Simulation summary

DFT-HSE06 run on MoW2S6, two-dimensional structure finished: electron affinity = 4.04 eV
DFT-PBE run on InI, (010) surface slab, about 12 Å thick, with sodium in place of the outermost indium finished: electron affinity = 2.83 eV
DFT-PBEsol run on trigonal PtAsBr (P3m1), two-dimensional structure, thickness of 2 layers (remark: doubtful) finished: electron affinity = 3.90 eV
r²SCAN+rVV10 run on GeSi2C2Sn (Cm), (010) surface, 6.9 Å film finished: electron affinity = 4.58 eV